compound, space group, theory, result, observed
CuGaI2, I4/mcm, r2SCAN+rVV10, theoretical density 5.76 g/cc; energy above the lowest-energy combination of other phases 213 meV atom⁻¹; cohesive energy Ec 2.70 eV per atom, -
BiIrSe, R3, r2SCAN+rVV10, theoretical density 12.63 g/cc; energy above the lowest-energy combination of other phases 9 meV atom⁻¹; cohesive energy Ec 4.61 eV per atom, "BiIrSe (pyrite type, P213): density 12.82 g/cm³ (298 K, ordered, X-ray density)"
NaGa₂H₇, P2₁, DFT-r2SCAN, theoretical density 1.95 g/cc; energy above the lowest-energy combination of other phases 50 meV atom⁻¹; cohesive energy Ec 2.36 eV per atom, -
Zr₂Ni₃ZnGa₂, P4̄m2, r2SCAN+rVV10, theoretical density 8.20 g/cc; cohesive energy Ec 4.79 eV per atom; density of states at the Fermi energy 0.478 per eV per atom, -
Re2IrGa, Cmcm, DFT-r2SCAN, theoretical density 18.05 g/cc; energy above the lowest-energy combination of other phases 347 meV atom⁻¹; cohesive energy Ec 6.22 eV per atom; density of states at the Fermi energy 0.53 per eV per atom, -
Ra₂MgUO₆, R3̄m, DFT-r2SCAN, theoretical density 8.40 g/cc; energy above the lowest-energy combination of other phases 42 meV atom⁻¹; cohesive energy Ec 5.91 eV per atom, -
MnFeGaGe2, P3m1, DFT-r2SCAN, theoretical density 7.12 g/cc; cohesive energy Ec 3.71 eV per atom; density of states at the Fermi energy 0.292 per eV per atom, -
Sr₂CrRuO₆, P4/mmm, DFT-r2SCAN, theoretical density 6.01 g/cc; cohesive energy Ec 5.41 eV per atom; density of states at the Fermi energy 0.404 per eV per atom, -